| crystal | symmetry | functional | result |
|---|---|---|---|
| Rb5K2Ag8V5O20 | C2, No. 5 | r²SCAN+rVV10 | smallest separation ΔE_min to the next band for near-edge hole states 0.26 eV; minimum eigenvalue of the hole effective-mass tensor 1.11 m₀; abs(E_v↑ − E_v↓) 0.00 eV; splitting between the top two valence bands at the VBM 0.40 eV |
| LiBiTiO4 | P21/c | r²SCAN+rVV10 | smallest separation ΔE_min to the next band for near-edge hole states 0.00 eV; minimum eigenvalue of the hole effective-mass tensor 1.60 m₀; largest principal effective mass of holes 18.8 m₀; abs(E_v↑ − E_v↓) 0.00 eV; splitting between the top two valence bands at the VBM 0.00 eV |
| Na2Bi2Ti3O10 | Pc, No. 7 | r²SCAN+rVV10 | smallest separation ΔE_min to the next band for near-edge hole states 0.00 eV; minimum eigenvalue of the hole effective-mass tensor 3.99 m₀; abs(E_v↑ − E_v↓) 0.00 eV; splitting between the top two valence bands at the VBM 0.32 eV |
| Li2TiSnO2(AsO4)2 | P21/m | r²SCAN+rVV10 | smallest separation ΔE_min to the next band for near-edge hole states 0.00 eV; minimum eigenvalue of the hole effective-mass tensor 2.00 m₀; largest principal effective mass of holes 28.81 m₀; abs(E_v↑ − E_v↓) 0.00 eV; splitting between the top two valence bands at the VBM 0.03 eV |
| Tl4Sr8AlNb10ReO40 | P4/m, No. 83 | DFT (r2SCAN) | smallest separation ΔE_min to the next band for near-edge hole states 0.00 eV; abs(E_v↑ − E_v↓) 0.00 eV |
| NaBiTiO4 | P21/c, No. 14 | r²SCAN+rVV10 | smallest separation ΔE_min to the next band for near-edge hole states 0.00 eV; minimum eigenvalue of the hole effective-mass tensor 0.94 m₀; abs(E_v↑ − E_v↓) 0.00 eV; splitting between the top two valence bands at the VBM 0.00 eV |